Simulation summary

Formula & Space group & Method & net spin moment [μ_B/atom] \\
\hline
lanthanum actinium neptunium nitride (LaAcNpN4) & I4mm, tetragonal & r2SCAN meta-GGA & 0.0 \\